Calculated properties

Within PBEsol, CsRbO in R3m is found to have a C33 of 3.26 GPa, a C44 of 1.14 GPa and a VRH Poisson's ratio of 0.249. Within r²SCAN, Y<sub>2</sub>RuNi in Fm-3m is found to have a N(E) within ~0.4 eV of E<sub>F</sub> of 0.521 states/eV per atom. The point defect Ni<sub>Cu</sub> (next to 6 Cu, 3 Mg and 3 Sr) in SrMg<sub>3</sub>Cu<sub>8</sub> in P3m1 (1 of 24 replaced) was studied in r²SCAN, where its N(E) within ~0.4 eV of E<sub>F</sub> equals 0.349 states/eV per atom. Within PET-OMAD-S (machine-learned potential), Zn3SnSe4 in I-42m (remark: doubtful: the cell is unstable against strain in DFT) is found to have a C44 of 8.13 GPa, a VRH Poisson's ratio of 0.417, an isotropic aggregate V<sub>P</sub> of 3.584 km s⁻¹, an aggregate shear-wave velocity V<sub>S</sub> of 1.353 km s⁻¹ and a Debye temperature from elastic wave velocities of 155.2 K. Within HSE12s, Ti<sub>3</sub>Ta<sub>2</sub>Ru<sub>4</sub>Co in P4mm is found to have a N(E) within ~0.4 eV of E<sub>F</sub> of 0.586 states/eV per atom. Within r²SCAN, the neutral point defect Fe<sub>V</sub> in V<sub>6</sub>FeIr in Pm-3 (32-site supercell) (remark: doubtful: the cells may be in different spin or electronic states, so their differences needn't come from the stated change) is found to have a total spin magnetic moment of the cell of 2.773 μB. Within r²SCAN, a (110)-oriented film of Fe<sub>3</sub>PtNi<sub>2</sub> (≈7-Å-thick layer with the outermost Fe substituted by Ru, indices in the ordered crystal's lattice basis) is found to have a N(E) within ~0.2 eV of E<sub>F</sub> of 0.795 states/eV per atom, a spin polarisation near the Fermi level of -49.18 % and a largest atomic spin magnetic moment of 3.174 μB. Ti<sub>2</sub>IrRh<sub>5</sub> in I4/mmm was studied in LDA, where its calculated bandgap equals 0.00 eV.